Computed values

| crystal | method | result |
|---|---|---|
| Σ9(221) GB in copper with interstitial S at site 1 in a 2-fold supercell | PET-MAD (a learned potential) | segregation energy per point defect -0.486 eV; grain boundary energy per unit area 0.673 J m⁻²; excess volume per unit grain boundary area 0.633 Å |
| a Σ3 twist (110) grain boundary in Mo with S in hole 1 | LDA (SIESTA, on a learned potential's structure, single-ζ) | GB resistance-area product (RA) 1.182 fΩ m² |
| C-decorated Co Σ9(114) grain boundary (GB variant 2, interstitial sites 1 and 3 both occupied) | LDA (VASP) | segregation energy per point defect -0.127 eV; grain boundary energy per unit area 1.10 J m⁻² |
| Σ9(221) grain boundary in Cu with C in hole 1 and C for its roomy atom and its tight atom taken out | r²SCAN (our DFT code, relaxing) | segregation energy per point defect -1.38 eV; grain boundary energy per unit area -1.61 J m⁻²; excess volume per unit grain boundary area 0.959 Å; GB resistance-area product (RA) 1.058 fΩ m² |
| a Σ11(113) grain boundary in Rh with S for its roomy atom | DFT (r2SCAN) | segregation energy per point defect -0.996 eV; grain boundary energy per unit area -0.829 J m⁻²; excess volume per unit grain boundary area 1.20 Å; GB resistance-area product (RA) 0.5424 fΩ m² |
| S_Ge defect at film site 8 of the a-Ti0.50(Si,Ge)0.50/Si0.5Ge0.5 contact (coordinated by 4 Ti and 2 Ge, wide sample 3) | r²SCAN (VASP, relaxed, k points: 3) | segregation energy relative to the bulk -3.41 eV; Φ_Bn shift -0.00622 eV; dopant-induced volume change 1.61 Å3 |
| O hopping along O-Si⁴⁺-O at a thick Si(001)/SiO2 interface, model D (around 16: Si-O-Si 131° and 139°) | PET-MAD (a learned potential) | net energy change on hopping 0.0895 eV; migration barrier 0.621 eV |
| Σ19(116) grain boundary in Cu with a vacancy at the loose site | LDA (VASP, on a learned potential's structure, mesh ang: 60) | segregation energy per point defect -0.125 eV; grain boundary energy per unit area 1.37 J m⁻² |
| Cu Σ5(210) GB with interstitial C (site 2) and substitutional O (large-volume site) | PET-MAD (a learned potential) | segregation energy per point defect -0.937 eV; grain boundary energy per unit area -1.13 J m⁻²; excess volume per unit grain boundary area 2.16 Å |
| C hopping along B(for Si⁰)-Si³⁺-O at a Si(001)/SiO2 interface, model A (entry 25: Si-Si 2.34 Å, Si-O-Si 140°) | PET-MAD (a learned potential) | net energy change on hopping 4.68 eV; migration barrier 5.01 eV |
| oxygen on Os(0001) | the mean of r²SCAN and BEEF-vdW | E_ad of O at 1/4 ML coverage -2.55 eV; differential O adsorption energy from 1/4 to 1/2 ML -2.06 eV; differential adsorption energy of oxygen on going from 1/2 to 1 monolayer -1.43 eV; change in work function at a coverage of 1/4 monolayer 0.012 eV; out-of-plane O vibration frequency at 1/4 monolayer 507 cm^-1; swap energy of the two topmost layers of the oxygen-covered surface 0.00 eV per atom |
| Si hopping along O-Si⁴⁺-O at a Si(001)/SiO2 interface, model A (around 31: Si-O-Si 161° and 148°) | PET-MAD (a learned potential) | net energy change on hopping -0.648 eV; migration barrier 0.287 eV |